{"formula": "amorphous InGaZnO4 surface carrying 6.9 × 10¹⁴ OH/cm²", "case": "band of the Ga-O stretch of OH bonded to Ga (the lower in wavenumber of 2 such; one mode per cell) at the reacting site before the step O-H* + SiMe3(NMe2) → O-SiMe3* + HNMe2, 1.2 nm² cell", "xc": "DFT (PBEsol)", "remark": "not checked against measurements; one small patch, and a learned potential made the glass; rough, from few k-points", "absolute IR intensity A per cell (E ∥ surface, both directions summed) [km/mol]": 0.5}
{"formula": "Ti(CH3CH(CH3)O)4 adsorbed on Si/Ti-terminated C54-TiSi2(131) (axes a < b < c)", "xc": "RPBE//rev-vdW-DF2", "remark": "the same calculation in rev-vdW-DF2 missed its lab check", "adsorbate binding energy (negative = attractive) [eV]": -1.05, "E_f (vs. Ti(s), CH4(g), H2O(g), H2(g)) [eV]": 5.71}
{"formula": "Ba4Hf3O10 (Ruddlesden-Popper)", "case": "(001) film at +2% biaxial strain, space group I4/mmm", "xc": "r²SCAN+rVV10", "remark": "not checked against measurements; functionals give different space groups", "proportion of the valence band edge derived from oxygen states": 0.99, "fractional contribution of hafnium to the conduction band edge": 0.88, "fractional contribution of barium to the conduction band edge": 0.08}
{"formula": "theta-aluminium oxide", "case": "Ga-for-Al substitution adjacent to a Si-for-Al substitution (Ga_Al–Si_Al), charge 0, spin 1/2, on the Al site with 4 O at a mean 1.77 Å and the Al site with 4 O at a mean 1.77 Å, about C1 symmetry, nucleus: Ga with 4 O at 1.84 to 1.95 Å, part of the defect, 2.56 Å from the atom with the most spin", "xc": "r²SCAN on HSE06 geometries", "remark": "this charge is never the stable one", "nuclear quadrupole coupling constant (NQCC) of gallium-69 [MHz]": 26.4, "Voronoi spin population of the atom [electrons]": 0.240}
{"formula": "hydroxyl-covered anatase TiO2(001) with a terminal OH density of 4.7 × 10¹⁴ cm⁻²", "case": "Ti atom (in C6H18N3O3Ti; bonded to 3 N, and to O of the surface) of the adsorbed product of the step O-Ti(NMe2)3* + O3 → O-Ti(NMe2)2(NMeCH2-OOOH)* (earlier: Ti(NMe2)4 binds at O-H and loses NMe2 as HNMe2), coverage 0.78 per nm²", "xc": "PBEsol ΔSCF on r²SCAN+rVV10 geometries", "remark": "not checked against measurements; the real surface's full reconstruction is left out; the product may have lower forms; less sure for a transition metal in a compound", "core-level Ti 2p3/2 binding-energy shift (relative to Ti bonded to 4 N in gaseous Ti(NMe2)4) [eV]": 0.81}
{"formula": "V_Si-4H complex near the Si4O5N2/Si(001) interface", "case": "1.0 Å into the Si from interface 1", "xc": "HISS", "remark": "one site in one model; not checked against measurements", "E_b relative to 4 free H atoms (positive if bound), at fixed charge q = 0 [eV]": 12.23, "binding energy relative to 4 atomic H (positive if bound), E_F = 0 at the Si VBM [eV]": 11.53, "binding energy relative to 4 free H atoms (positive if bound), Fermi level at mid-gap of Si [eV]": 12.23, "binding energy w.r.t. 4 gas-phase H atoms (positive when bound), Fermi level at the conduction band edge of Si [eV]": 12.23}
{"formula": "surface step RhCl(CO)2(ads) → RhCl(CO)(ads) + CO(ads) on Al/Rh-terminated RhAl(110) with a preadsorbed H coverage of 11.9 nm⁻²", "case": "1.01 nm² cell", "xc": "harmonic transition-state theory on r²SCAN+rVV10//rev-vdW-DF2", "remark": "the same calculation in rev-vdW-DF2 missed its lab check on clean surfaces' barriers; the saddle has no imaginary mode on a rigid slab; may be too fast, as any rise to the separated fragments isn't counted", "log10 of the forward rate constant in s⁻¹ at 200 °C": 2.5, "log10 of the forward rate constant in s⁻¹ at 300 °C": 4.3, "log10 of the forward rate constant in s⁻¹ at 400 °C": 5.6, "common logarithm of the reaction probability per surface collision from the gas phase at 300 °C, layer blocking not included": 0.0}
{"formula": "molybdenum monocarbide (MoC)", "sg": "P-6m2", "case": "dissolved Pd, rich limits set by the pure elements or spontaneous vacancies, ignoring other compounds", "xc": "RPBE on r²SCAN geometries", "remark": "the same calculation in r2SCAN missed its lab check; this route is in doubt", "equilibrium activation energy Q for diffusion via C vacancies in the Mo-rich limit, measured from its lowest-energy site [eV]": 6.67, "equilibrium activation energy for diffusion by the C vacancy mechanism, relative to its most stable site (C-rich limit) [eV]": 7.78}
{"formula": "Sb2Te3", "case": "recoiling Sb atom, tetradymite structure, bonded to 6 Te, 140-atom cell at 0 K, at r2SCAN+rVV10's lattice, kicked along [-1 0.39 0.61 0.14], 19° from pointing at a bonded neighbour, on a line that passes 1.0 Å from the Te atom 2.8 Å ahead, one trajectory after a recoil of 20.6 eV", "xc": "r²SCAN molecular dynamics", "PE at 77.94 fs, referenced to the perfect lattice [eV]": 8.89, "PE at 114.58 fs, referenced to the perfect lattice [eV]": 9.84, "PE at 170.48 fs, referenced to the perfect lattice [eV]": 11.81, "PE at 259.51 fs, referenced to the perfect lattice [eV]": 14.73, "PE at 387.01 fs, referenced to the perfect lattice [eV]": 12.04, "PE at 574.51 fs, referenced to the perfect lattice [eV]": 9.90}
{"formula": "H-Si(111) surface with each top Si atom singly terminated", "case": "etch step (*Si)SiI3 + HI(g) → *SiH + SiI4(g) (HI breaking the last Si-Si back bond; once the site has reacted with 2 HI), 1.15 nm² cell", "xc": "r²SCAN+rVV10", "remark": "not checked against measurements", "initial-state adsorption energy E_ad (negative for binding) [eV]": -0.24, "ΔE_r for the most favorable site identified (isolated reactants → isolated products) [eV]": -1.30}
{"formula": "β-Si3N4(0001) with 6.0 NH2 and 6.0 NH per nm²", "case": "reaction N-SiH2(NHtBu)* + NH2 → N-SiH(NHtBu)* + NH3 (hydrogen abstraction by a radical; following N-H* + SiH2(NHtBu)2 → N-SiH2(NHtBu)* + tBuNH2; the grafted Si is bonded to one NH of the surface), 1.50 nm² cell", "xc": "HSE06-D3(BJ)//r²SCAN+rVV10", "remark": "not checked against measurements", "ΔE‡ relative to the adsorbed reactants [eV]": 0.09, "barrier height measured from the separated reactants [eV]": -0.17, "E_a,rev (from adsorbed products) [eV]": 0.99, "effective barrier with desorption included (largest climb from any state to a later one along the reaction path) [eV]": 0.29}
{"formula": "unmodified ZrO2(001) in the monoclinic phase", "case": "ordered monolayer of the amine C18H39N (R-NH2 → RNH2*, R = octadecyl), 2.48 molecules per nm², 2 per cell", "xc": "optB88-vdW on rev-vdW-DF2 geometries", "remark": "this kind of calculation missed its lab check; such changes were mostly too negative; the surface may rebuild to a lower form; includes a rearrangement of the surface", "ΔΦ (vacuum level shift, no band bending) [eV]": -1.54}
{"formula": "non-crystalline HfO2 carrying 6.7 OH per nm² of surface", "case": "Cl atom (in Cl3Zr; bonded to Zr; one of 2 alike) of the adsorbed product of the step O-H* + ZrCl4 → O-ZrCl3* + HCl, coverage 0.84 per nm²", "xc": "r²SCAN+rVV10", "remark": "one small patch, and a learned potential made the glass; the product may have lower forms", "d(Cl–Zr) [Å]": 2.37, "z − z(top heavy atom of the adsorbate-free surface) [Å]": 2.6}
{"formula": "gaseous CF3CHF", "case": "name: 1,2,2,2-tetrafluoroethyl radical", "xc": "binary-encounter-Bethe (BEB) theory on G0W0 levels//ωB97X-D3(BJ)", "remark": "this method missed its lab check", "peak electron-impact TICS [Å²]": 8.13}
{"formula": "wurtzite gallium(III) nitride", "case": "Ca-for-Ga substitution adjacent to a Fe-for-Ga substitution (Ca_Ga–Fe_Ga), charge +1, spin 5/2, about Cs symmetry, nucleus: Ga with 4 N at 1.91 to 1.96 Å, 3.23 Å from the atom with the most spin, mean of 2 alike", "xc": "HSE06 hybrid DFT", "remark": "the ground state is unsure; the isotropic part lacks core polarization", "⁶⁹Ga A-tensor eigenvalue of least magnitude [MHz]": 11.2, "gallium-69 hyperfine parameter along the principal axis of second-strongest coupling [MHz]": 11.6, "⁶⁹Ga principal hyperfine coupling constant (largest in magnitude) [MHz]": 16.5}
{"formula": "copper (Cu)", "sg": "Fm-3m", "case": "randomly placed Ti atoms on Cu sites, 2.9 per 100 lattice sites, atoms at rest, averaged over directions", "xc": "LDA + Kubo-Greenwood on PBEsol geometries", "ρ_res [micro-ohm cm]": 28.7, "residual electrical resistivity normalized by defect concentration [μΩ cm per % of sites]": 9.9}
{"formula": "gaseous IrCp(vtms)", "case": "name: (cyclopentadienyl)(vinyltrimethylsilane)iridium", "xc": "ωB97M-V without VV10//ωB97X-D3(BJ)", "electric dipole moment [D]": 1.57}
{"formula": "aqueous dissociation ([Y(NO3)(H2O)7]^2+ = [Y(NO3)(OH)(H2O)5]^+ + H2O + H^+)", "case": "ligand, in any protonation state: nitrate", "xc": "ωB97M-V/C-PCM//B3LYP-D4 with no outer waters and a literature proton hydration energy", "remark": "the same calculation in ωB97M-V/SMD missed its lab check", "acid ionization constant (pK_a) at 25 °C": 3.0}
{"formula": "O interstitial in amorphous In-Zn-O (In:Zn = 5:1)", "case": "at a site where it rests at charge 0 as a peroxide ion, with O bonded to In at 2.26 Å, In at 2.33 Å, and O bonded to Zn at 2.06 Å, In at 2.29 Å, In at 2.36 Å, Fermi level at the conduction band minimum, against ½O2", "xc": "HSE06 (relaxed in HSE06)", "remark": "a learned potential made the glass; not checked against measurements, and a related check on crystals missed; one site in one model; a lower form of another sort isn't counted", "energy of formation for charge state -1 [eV]": 0.25}
{"formula": "hydrogen transfer from adsorbed hfac to the Ir(100) surface to form CF3C(O)CC(CF3)O* + H*", "case": "hfac: hexafluoroacetylacetonate", "xc": "RPBE//rev-vdW-DF2", "reaction barrier measured from the adsorbed reactant [eV]": 0.89}
{"formula": "hydroxylated (101) face of α-cristobalite SiO2 with 4.9 OH nm⁻² present as single silanols", "case": "band of the antisymmetric C-H stretch of CH3 bonded to C (2 modes per cell) at the reacting site after the step O-MoCl4* + AlEt3 → O-MoEtCl3* + AlEt2Cl (earlier: MoCl5 binds at O-H and loses Cl as HCl), 1.6 nm² cell", "xc": "rev-vdW-DF2", "remark": "not checked against measurements; the product may have lower forms", "absolute IR intensity A per cell (E-field perpendicular to the surface) [km/mol]": 2.5}
{"formula": "HfZrO4", "sg": "Pc", "case": "C on O's site, on the O site with 2 Hf + 2 Zr neighbours at a mean 2.19 Å, net spin 0 μB at charge +2 and 1 μB at charge +1, in a metastable form at charge +1", "xc": "DD-r²SCAN", "remark": "it has rearranged away from the named sites; one charge is never the lowest (negative U)", "total mass-weighted distortion ΔQ (+2/+1) [amu^½ Å]": 3.32, "max. atomic displacement, +2/+1 [Å]": 0.22}
{"formula": "bixbyite indium sesquioxide", "case": "Zn-for-In substitution (Zn_In), C2-symmetric In site, neutral, 1 unpaired electron, 1e20 defects/cm³", "xc": "HSE06 (partly with r²SCAN force constants) + T-matrix and Boltzmann transport", "remark": "the same calculation in r2SCAN missed its lab check; leaves out scattering by the defect's spin or reorientation; the change in the bonds probably reaches beyond the atoms calculated", "mean defect scattering rate of 0.5 THz phonons [ns⁻¹]": 0.14, "mean defect scattering rate of 1 THz phonons [ns⁻¹]": 2.2, "mean defect scattering rate of 1.5 THz phonons [ns⁻¹]": 11, "mean defect scattering rate of 2 THz phonons [ns⁻¹]": 31, "mean defect scattering rate of 3 THz phonons [ns⁻¹]": 84, "mean defect scattering rate of 4 THz phonons [ns⁻¹]": 59}
{"formula": "antiparallel bilayer of CdI2-type ZnBr2 on ZrSe2 with its upper layer shifted 7/12 of the cell's long diagonal from AbC CbA stacking", "case": "sites lettered from the bottom, anions in capitals, strained to a common lattice, AbC AcB is at 1/3", "xc": "r²SCAN+rVV10", "remark": "not checked against measurements", "ΔE vs. AbC AcB stacking [meV per unit cell]": 14.48, "d_int (distance between the layers' facing atomic planes) [Å]": 3.308, "electrostatic potential difference (vacuum above minus vacuum below) [mV]": 70.3}
{"formula": "a-In-Zn-O (cation ratio In:Zn = 2:1)", "case": "O atom (bonded to 2 In and 1 Zn at 1.95 to 2.09 Å), defect-free, quenched sample 5", "xc": "LAK on r²SCAN geometries", "remark": "such values missed their lab check; a learned potential made the glass", "C_Q (e²qQ/h) of ¹⁷O [MHz]": 4.53}
{"formula": "molecule of O2 occupying an interstice in an amorphous oxide of In and Ga in the atomic ratio 1:5", "case": "at a site beside a void where it rests at charge 0 as a triplet O2 molecule, with O bonded to no metal, and O bonded to no metal", "xc": "DD-PBE0", "remark": "a learned potential made the glass; not checked against measurements, and a related check on crystals missed; one site in one model", "effective U parameter (correlation energy) [eV]": 0.72}
{"formula": "tantalum disilicide (TaSi2)", "sg": "P6222", "case": "dissolved Sc, rich limits set by the pure elements or spontaneous vacancies, ignoring other compounds", "xc": "RPBE on r²SCAN geometries", "remark": "the same calculation in r2SCAN missed its lab check; this route is in doubt", "equilibrium activation energy for diffusion by the Ta vacancy mechanism, relative to its most stable site (Ta-rich limit) [eV]": 8.30, "equilibrium activation energy Q for diffusion via Ta vacancies in the Si-rich limit, measured from its lowest-energy site [eV]": 6.96}
{"formula": "CHOH on PF3-precovered Mo(110) (3.6 PF3/nm²)", "case": "1.12 nm² cell", "xc": "RPBE//rev-vdW-DF2", "remark": "the same calculation in rev-vdW-DF2 missed its lab check on clean surfaces", "formation energy E_f with respect to gaseous CH4, H2O and H2 [eV]": 1.50}
{"formula": "4H-silicon carbide", "case": "native C interstitial adjacent to O in an interstitial position (C_i–O_i), net spin 0 μB at charge 0 and 1 μB at charge -1, in a metastable form at charge 0", "xc": "DD-r²SCAN", "remark": "such values missed their lab check", "emission FWHM at 0 K for electron capture in charge state 0 [eV]": 0.48, "free-to-bound emission linewidth at 0 K (hole capture in charge state -1) [eV]": 0.47}
{"formula": "a-Ga-Zn-O (cation ratio Ga:Zn = 2:1)", "case": "O atom (bonded to 2 Ga and 1 Zn at 1.83 to 2.01 Å), defect-free, quenched sample 5", "xc": "LAK on r²SCAN geometries", "remark": "such values missed their lab check; a learned potential made the glass", "C_Q (e²qQ/h) of ¹⁷O [MHz]": 4.79}
{"formula": "rutile stannic oxide", "case": "Sc-for-Sn substitution (Sc_Sn), charge +1, spin 1, about C2v symmetry, nucleus: Sn with 6 O at 2.04 to 2.07 Å, 4.73 Å from the atom with the most spin, mean of 2 alike", "xc": "DD-PBE0 on HSE06 geometries", "remark": "the isotropic part lacks core polarization", "a_iso(¹¹⁹Sn) [MHz]": 5.60, "¹¹⁹Sn dipolar hyperfine coupling T (A∥ = a_iso + 2T) [MHz]": 0.08}
{"formula": "SiO2 on the {0001} faces of 4H-SiC", "case": "Si atom (bonded to 3 C at 1.86 to 1.97 Å; 1.9 Å from the defect's centre; 6.4 Å into the 4H-SiC from the interface at the C face (000-1) of 4H-SiC) at a C vacancy (charge 0; 6.4 Å into the 4H-SiC from the interface at the Si face (0001) of 4H-SiC) in a stack", "xc": "HSE06 ΔSCF", "remark": "atoms' shifts narrowly missed their lab check; one small model of the interface; the frozen core made Si's shifts 12% too large in test molecules", "ΔE_B(Si 2p) relative to the same atom in the defect-free system [eV]": -0.46}